Compound	Case	Method	Mean Ru-Ti bond length between added atoms and the substrate [Å]
Ti-adsorbed hcp Ru(0001) surface with one Ti adatom per surface cell	101 Å² surface cell	r2SCAN	2.37